Calculated properties

r2SCAN meta-GGA predicts that tetragonal RuPt (P4/nmm) has a unit cell dimension a of 2.712 Å and a lattice parameter c of 7.825 Å.

r2SCAN+D3(BJ) predicts that Ga10Al6PSe13S2 (P3m1) (middle pair) has a unit cell dimension a of 7.482 Å, a lattice parameter c of 31.70 Å and a shortest P–P distance of 4.529 Å.